First-principles data

When substitutional rhenium on an tungsten site in a-WSi<sub>2</sub> (mean over sites) is calculated with r2SCAN (remark: a learned potential made the glass), the Q<sub>B</sub>(Re) is -0.66 e, the volume of the Bader basin of Re is 17.7 Å^3, the local magnetic moment of Re is 0 μB and the nearest-neighbour distance from Re is 2.44 Å.
We ran r2SCAN+rVV10 on an O atom (bonded to S, and to Hf of the surface) of intact adsorbed SOCl2 on a-HfO<sub>2</sub> with OH coverage of 6.7 nm⁻² (coverage 0.84 per nm²) (remark: one small patch, and a learned potential made the glass; at best metastable, as a reacted form is lower) and found that its length of the O–S bond is 1.45 Å, its interatomic distance of the O-Hf bond (adsorbate to substrate) is 2.62 Å and its vertical distance above the highest heavy atom of the adsorbate-free surface is -0.9 Å.
When the bond scission of adsorbed CHCHCCHCH that gives CHCHCCHC* and H* on iridium (100) is calculated with harmonic transition-state theory on rev-vdW-DF2 (remark: this method missed its lab check on barriers), the log10(k<sub>1</sub>/s⁻¹), forward step, T = 200 °C is 1.8, the log10(k<sub>1</sub>/s⁻¹), forward step, T = 300 °C is 3.8, the log10(k<sub>1</sub>/s⁻¹), forward step, T = 400 °C is 5.3 and the log₁₀(k_−1/s⁻¹), reverse step, per site with θ = 1 for each reacting adsorbate, T = 300 °C is 6.4.
When diffusion of subsurface O toward the Cu(100) surface (the most weakly bound atom of an adsorbed layer of 5.1 O atoms/nm² (3 per cell), with the others left on the surface, from its most stable site up to 2.15 Å deep to that on the surface) is calculated with RPBE on rescaled rev-vdW-DF2 geometries (remark: not checked against measurements), the overall energy barrier without zero-point correction is 0.38 eV.
We ran HSE06 on r2SCAN geometries on MgZnO2 (Pmc21) with Sn on 12.5% of the Mg sites (2.6×10²¹ cm⁻³) (ordered alloy, periodic array of neutral dopants, at the undoped r2SCAN lattice, no spin-orbit coupling) (remark: not checked against measurements) and found that its computed band gap E<sub>g</sub> of the undoped host is 3.845 eV.
When F on O's site in amorphous Ga-Zn oxide (Ga:Zn = 2:1) (at an O site originally bonded to Ga at 1.85 Å, Ga at 1.90 Å, Ga at 1.90 Å) is calculated with r2SCAN (remark: a learned potential made the glass; not checked against measurements; one site in one model), the Fermi level, counted upwards from the conduction band minimum, at which the ion takes two electrons and parts into a neutral O vacancy and a distant ion (charge +1) is 0.13 eV.
We ran HSE06 on r2SCAN geometries on an O atom (of a hydroxyl; neighbours Zn at 2.04 Å (which has 5 O), Zn at 2.08 Å (4 O), In at 2.26 Å (5 O); H at 0.989 Å; 0.99 Å from the defect) at interstitial H (charge -1; as a hydroxyl; nearest metals Zn at 2.4 Å, Zn at 2.5 Å, In at 2.7 Å, In at 2.9 Å and In at 3.0 Å) in amorphous In-Ga-Zn-O (In:Ga:Zn = 2:1:2) (remark: such values missed their lab check; a learned potential made the glass; it may ionize in a larger cell; metals trap two of the electrons, and in HSE06 such forms are almost never as stable as charge +1; includes a lasting rearrangement of the glass) and found that its C_Q(¹⁷O) is -4.13 MHz and its quadrupole asymmetry parameter η is 0.48.
When Zn diffusion along the (21-31) twin boundary in hcp Ru is calculated with r2SCAN (remark: this method missed its lab check), the energy of substitutional Zn relative to the lowest-energy Zn configuration there is 0.00 eV, the energy of substitutional Zn paired with an Ru-site vacancy, relative to the lowest-energy Zn state there is 1.01 eV and the E(Zn interstitial or interstitialcy) − E(most stable Zn state there) is 1.24 eV.
We ran optB88-vdW//rev-vdW-DF2 on SiH4 adsorbed on Si-terminated MnP-type RhSi(011) (axes b < a < c) precovered with 4.4 PF3 per nm² (1.58 nm² cell) (remark: the same calculation in rev-vdW-DF2 missed its lab check on clean surfaces; an adsorbed state may be short-lived; it may split as it lands; it binds differently on the clean surface) and found that its E<sub>ads</sub> − E<sub>ads</sub>(clean surface), positive if weaker is 0.02 eV.
When the gas-phase ligand exchange MoHCp(CO)3 + Al(CH3)3 → Mo(CH3)Cp(CO)3 + AlH(CH3)2 is calculated with ωB97M-V//ωB97X-D3(BJ), the Eckart tunnelling factor κ at 100 °C for the highest TS is 1.1, the Eckart tunnelling factor κ at 200 °C for the highest TS is 1, the Eckart tunnelling factor κ at 300 °C for the highest TS is 1 and the Eckart tunnelling factor κ at 400 °C for the highest TS is 1.
We ran rev-vdW-DF2 on the band of the Hf-N stretch of N bonded to two C and Hf (mixed with the rock of CH3 bonded to N; symmetric N-C stretch of CH3 bonded to N; one mode per cell) at the reacting site before the step O-H* + (O)2Hf(C5H5)(NMe2)* → (O)3Hf(C5H5)* + HNMe2 (earlier: HfCp(NMe2)3 binds at O-H and loses NMe2 as HNMe2, then the grafted group loses NMe2 as HNMe2 to another O-H) on a-SiO<sub>2</sub> surface at a coverage of 4.1 OH/nm² (1.5 nm² cell) (remark: one small patch, and a learned potential made the glass) and found that its average interatomic distance in the bonds that stretch is 2.015 Å.
When interstitial chromium in 3C-silicon carbide (charge +1, 5 unpaired electrons) is calculated with PBEsol, the radial distance R of the 4 nearest C atoms from Cr is 1.97 Å, the radial force constant k<sub>r</sub> between Cr and each of its 4 nearest C neighbours is 12.8 eV/Å², the radial distance R of the 6 nearest Si atoms from Cr is 2.32 Å and the radial force constant k<sub>r</sub> between Cr and each of its 6 nearest Si neighbours is 7.7 eV/Å².
We ran r2SCAN on interstitial Cl in TaB2 (space group P6/mmm) (most stable site, Cl next to 1 B) (remark: the real crystal is probably full of vacancies, unlike this ideal one) and found that its shortest Cl-B interatomic distance is 1.72 Å and its separation of the chlorine atom from the closest ideal Cl-neighboring boron lattice site is 1.14 Å.
When In cluster with 5 atoms on Ag(111) (lowest form found, unreacted with the surface) is calculated with PBEsol (remark: the same calculation in r2SCAN+rVV10 missed its lab check; a larger cell may hold a lower, longer shape), the cluster binding energy per atom vs. separated adatoms on the surface (positive = bound) is 0.28 eV, the adatom detachment energy (one atom, final state an isolated adatom) is 0.49 eV, the cluster binding energy per atom with respect to atoms in vacuum (> 0 if bound) is 2.80 eV and the energy to split into supported clusters of 3 and 2 atoms is 0.69 eV.
We ran ωB97X-D3(BJ) on the transition state of the gas-phase protolysis MoCp2Cl2 + HI → MoCpCl2I + CpH (singlet path, step 2 of 2) and found that its Mo–C separation for the bond that undergoes scission in the reaction is 2.20 Å, its Mayer bond order (MBO) of the Mo–C bond cleaved during the reaction is 2.36, its H–I separation for the bond that undergoes scission in the reaction is 2.64 Å, its Mayer bond order (MBO) of the H–I bond cleaved during the reaction is 0.08, its Mo–I distance (bond formed in the reaction) is 4.17 Å and its Mayer bond index of the Mo-I bond that the reaction creates is 0.15.
We ran LAK with a full core hole on r2SCAN geometries on an O atom (neighbours In at 2.11 Å (which has 6 O), In at 2.12 Å (6 O), In at 2.14 Å (6 O), In at 2.34 Å (6 O)) in amorphous indium-gallium oxide (3:1 In:Ga) (defect-free, quenched sample 3, 1 eV broadening, energy scale calibrated to ZnO's measured peak) (remark: such values missed their lab check; a learned potential made the glass) and found that its leading-edge position of the O K-edge XAS at σ<sub>abs</sub> = 0.25 Mb is 531.74 eV, its O K-edge XAS centroid (528–548 eV) is 538.39 eV, its energy of the 1st of 2 peaks in the oxygen K-edge X-ray absorption spectrum is 533.5 eV and its photon energy of O K-edge absorption peak 2 of 2 is 540.0 eV.
We ran LAK on r2SCAN geometries on a Ga atom (bonded to 4 O; 2.46 Å from the defect) at interstitial H (charge +1; as a hydroxyl; nearest metals Zn at 2.3 Å, Ga at 2.5 Å, Ga at 2.6 Å, Zn at 2.7 Å and Ga at 3.1 Å) in amorphous In-Ga-Zn-O (In:Ga:Zn = 1:3:6) (remark: such values missed their lab check; a learned potential made the glass) and found that its NQCC C_Q for Ga-71 is -27.1 MHz.
We ran harmonic transition-state theory on r2SCAN+rVV10//rev-vdW-DF2 on the bond scission of adsorbed CHCHO that gives CHCO* and H* on rhodium (100) (remark: the same calculation in rev-vdW-DF2 missed its lab check on barriers) and found that its log10(k<sub>1</sub>/s⁻¹), forward step, T = 200 °C is 7.5, its log10(k<sub>1</sub>/s⁻¹), forward step, T = 300 °C is 8.5, its log10(k<sub>1</sub>/s⁻¹), forward step, T = 400 °C is 9.2 and its log₁₀(k_−1/s⁻¹), reverse step, per site with θ = 1 for each reacting adsorbate, T = 300 °C is 5.2.
We ran DD-PBE0 on HSE06 geometries on the aluminum–yttrium complex (Al<sub>Si</sub>–Y<sub>Hf</sub>) in zircon-type hafnium silicate (charge -1, spin 1/2, about Cs symmetry) and found that its sum of Al atomic spin populations is 0.00 electrons, its sum of Hf atomic spin populations is -0.01 electrons, its sum of O atomic spin populations is 1.02 electrons, its sum of Si atomic spin populations is 0.00 electrons and its sum of Y atomic spin populations is 0.00 electrons.
We ran harmonic transition-state theory on r2SCAN+rVV10//rev-vdW-DF2 on the reaction CHCHCHCHCCHCH* → CHCHCHCHC* + C2H2* on Al/Cu-terminated η2-CuAl(001) (axes b < c < a) (remark: the same calculation in rev-vdW-DF2 missed its lab check on barriers; the surface itself rearranges; only an estimate, as no saddle converged) and found that its log10(k<sub>1</sub>/s⁻¹), forward step, T = 200 °C is -4.8, its log10(k<sub>1</sub>/s⁻¹), forward step, T = 300 °C is -1.6, its log10(k<sub>1</sub>/s⁻¹), forward step, T = 400 °C is 0.7 and its log₁₀(k_−1/s⁻¹), reverse step, per site with θ = 1 for each reacting adsorbate, T = 300 °C is 1.4.
When a W atom (in F6W; bonded to 6 F, and to O of the surface) of reacted WF6 (turned into F6OW (with O from the slab, on Al)) on AlN(10-10) with 1 ML of OH on Al and 1 ML of H on N (1 ML = one per top-layer atom of that element) (coverage 1.08 per nm²) is calculated with r2SCAN on r2SCAN+rVV10 geometries (remark: the surface is metastable, as it has a lower form; other products may be lower; less sure, as electrons probably drifted into a level that the hole pulls down), the W Bader charge (core-hole state, incl. hole charge) is 3.11 e and the Bader electron gain ΔN of the adsorbate in response to core ionization (overestimates the transferred charge) is 0.49.
We ran ωB97M-V//r2SCAN+rVV10 on aniline adsorbed on GaN(10-10), with one OH on each top Ga and one H on each top N (coverage 1.01 per nm², intact) (remark: not checked against measurements) and found that its E<sub>ad</sub> (negative values indicate attraction to the surface) is -0.74 eV.
When an As vacancy close to the interface between Al<sub>2</sub>O<sub>3</sub> and the As-terminated GaAs(001) surface (9.4 Å into the GaAs from interface 1, the upper As-terminated (001) face of GaAs against Al2O3, at a site bonded to 4 Ga) is calculated with HSE06 (remark: one site in one model; the defect moves or rebonds away from this site), the net spin magnetic moment in charge state -2 is 1 μB, the shortest Ga–Ga internuclear distance across the vacancy with defect charge q = -2 is 2.52 Å and the largest atomic Hirshfeld spin population, on Ga, charge state -2 is 0.20 μB.
When the etch step (*Si)(*SiH)Si(OH)2 + H2O(g) + H2O(g) → (*SiH)Si(OH)3 + *SiH + H2O(g) (H2O breaking the Si-Si back bond, with a second H2O as the proton's relay; once the site has reacted with 1 H2O) on H-terminated Si(110) (one H per surface Si atom) (1.25 nm² cell) is calculated with HSE06-D3(BJ)//r2SCAN+rVV10 (remark: its k-points omit Γ, so the gap may be too wide), the computed energy gap E<sub>g</sub> of the thin slab with its surface states prior to the reaction is 2.48 eV, the vacuum-referenced highest occupied eigenvalue of the slab prior to the step is -5.43 eV, the lowest unoccupied orbital energy of the initial slab on the absolute vacuum scale is -2.95 eV, the computed post-step slab gap (thin slab, incl. surface states, free of gaseous products) is 2.55 eV, the position of the slab's highest occupied electronic level after the step and loss of any gaseous product (vacuum level set to zero) is -5.41 eV and the E<sub>LUMO</sub> − E<sub>vac</sub> of the slab (after the step, any gaseous product desorbed) is -2.86 eV.
When the germanium–oxygen complex (Ge<sub>C</sub>–O<sub>C</sub>) in diamond (carbon) (charge +1, spin 1/2, about Cs symmetry, nucleus: Ge with 1 O at 1.77 Å and 3 C at 1.77 to 1.78 Å, part of the defect, 2.73 Å from the atom with the most spin) is calculated with HSE06 (remark: the isotropic part lacks core polarization), the isotropic ⁷³Ge hyperfine constant is 1.16 MHz and the anisotropic ⁷³Ge hyperfine coupling constant b (A∥ = a + 2b) is -0.29 MHz.
When layered hexagonal AlN alloyed with Zn and Ge (16.7% and 16.7% of the cation sublattice, respectively), flat layers imposed (stress-free, one quasi-random Al32Zn8Ge8N48 cell) is calculated with r2SCAN+rVV10 (remark: not checked against measurements), the total energy relative to the wurtzite structure is 334.7 meV per formula unit.
When the reaction TiCl4 → TiCl3* + Cl* (dissociative adsorption) on bare beta-Ga<sub>2</sub>O<sub>3</sub>(010) (1.37 nm² cell) is calculated with rev-vdW-DF2//r2SCAN+rVV10 (remark: not checked against measurements), the product energy referenced to the separated reactants, at the energetically preferred site found is -3.88 eV.
We ran HSE06 on r2SCAN geometries on an In atom (bonded to 5 O; to 6 O without the defect; 2.44 Å from the defect) at an O vacancy holding one H (charge -1; as H on metal; the missing O was bonded to 1 In, 1 Ga and 1 Zn; nearest metals Ga at 1.7 Å, Zn at 1.7 Å, In at 2.4 Å, Ga at 2.6 Å and In at 2.9 Å) in amorphous InGaZnO<sub>4</sub> (remark: such values missed their lab check, which had only other elements; a learned potential made the glass; it may ionize in a larger cell; metals trap two of the electrons, and in HSE06 such forms are almost never as stable as charge +1) and found that its ¹¹⁵In NQCC (C_Q) is 280 MHz.
When substitutional strontium on the gallium site in ordered Ga<sub>0.125</sub>Al<sub>0.875</sub>N (space group #8) (an ordered alloy) is calculated with DD-RSH-CAM, the distance between Sr and its nearest neighbor N in the -1 charge state is 2.28 Å and the off-centre displacement of the Sr atom at charge -1 is 0.01 Å.
We ran HSE06 on r2SCAN geometries on a Ga atom (with a share of the trapped electrons; neighbours O at 1.85, 1.87 and 1.89 Å; nearest metal Ga at 2.39 Å; 3.36 Å from the defect) at interstitial H (charge -1; as a hydroxyl; nearest metals Ga at 2.3 Å, Ga at 2.5 Å, Ga at 2.6 Å, Zn at 2.7 Å and Ga at 2.9 Å) in amorphous gallium-zinc oxide (5:1 Ga:Zn) (remark: such values missed their lab check; a learned potential made the glass; metals trap two of the electrons) and found that its NQCC C_Q for Ga-71 is -19.4 MHz and its quadrupole asymmetry parameter η is 0.11.
We ran ωB97M-V/SMD//B3LYP-D4 on the aqueous cleavage of the Ga-As bond of Ga(OH)2(H2O)-AsH2 (a cluster model of GaAs) by water (3 further explicit waters, in pure water, hydrolysis) (remark: this method missed its lab check; the metal has fewer neighbors than in many solids, so may react far more easily than its film; the metal may hold too few waters; ωB97M-V's barriers on metals are below measured ones) and found that its ΔG‡(25 °C, largest rise from reactants or any earlier minimum) is 77.1 kJ/mol and its lg(k/s⁻¹) per bond from Eyring theory in pure H2O at 25 °C is -0.7.
When the reaction Mo(CH2CHCH2)Cp(CO)2* + O* → Mo(CH2CHCH2)Cp(CO)* + CO2* on Mo(111) is calculated with harmonic transition-state theory on RPBE//rev-vdW-DF2 (remark: the barrier may be far too high, as the path may not begin at the reactant's lowest pose; only an estimate, as no saddle converged), the log10 of the forward rate constant in s⁻¹ at 200 °C, per site at unit coverages is -1.9, the log10 of the forward rate constant in s⁻¹ at 300 °C, per site at unit coverages is 0.9 and the log10 of the forward rate constant in s⁻¹ at 400 °C, per site at unit coverages is 3.0.